First-principles data

| Compound | Space group | Method | Result |
|---|---|---|---|
| Ti11Ir4Ga9 | Cmmm | r²SCAN | ⟨V_Bader⟩(Ti) 11.1 Å3; ⟨V_Bader⟩(Ir) 21.9 Å3; ⟨V_Bader⟩(Ga) 18.9 Å3 |
| SrIrPdGaSn | P4/nmm | r²SCAN | ⟨V_Bader⟩(Sr) 18.3 Å3; ⟨V_Bader⟩(Ir) 27.9 Å3; ⟨V_Bader⟩(Pd) 22.4 Å3; ⟨V_Bader⟩(Ga) 16.4 Å3; ⟨V_Bader⟩(Sn) 20.1 Å3 |
| Sc2CoGa | Fm-3m | r²SCAN | ⟨V_Bader⟩(Sc) 11.5 Å3; ⟨V_Bader⟩(Co) 21.9 Å3; ⟨V_Bader⟩(Ga) 24.8 Å3 |
| tetragonal CaAu2Ga6 | P4/mmm | r²SCAN | ⟨V_Bader⟩(Ca) 14.1 Å3; ⟨V_Bader⟩(Au) 27.0 Å3; ⟨V_Bader⟩(Ga) 17.3 Å3 |
| SrLa2Si2 | P4/mbm | r²SCAN | ⟨V_Bader⟩(Sr) 21.2 Å3; ⟨V_Bader⟩(La) 28.3 Å3; ⟨V_Bader⟩(Si) 32.5 Å3 |
| monoclinic KAsS3 | P21 | r2SCAN+rVV10 | ⟨V_Bader⟩(K) 22.0 Å3; ⟨V_Bader⟩(As) 22.5 Å3; ⟨V_Bader⟩(S) 28.5 Å3 |
| cubic Fr2MgFe(CN)6 | Fm-3m | r²SCAN | ⟨V_Bader⟩(Fr) 42.8 Å3; ⟨V_Bader⟩(Mg) 4.8 Å3; ⟨V_Bader⟩(Fe) 7.8 Å3; ⟨V_Bader⟩(C) 10.1 Å3; ⟨V_Bader⟩(N) 20.5 Å3 |
| rhombohedral La6PtO12 | R-3 | r²SCAN | ⟨V_Bader⟩(La) 19.0 Å3; ⟨V_Bader⟩(Pt) 12.0 Å3; ⟨V_Bader⟩(O) 15.0 Å3 |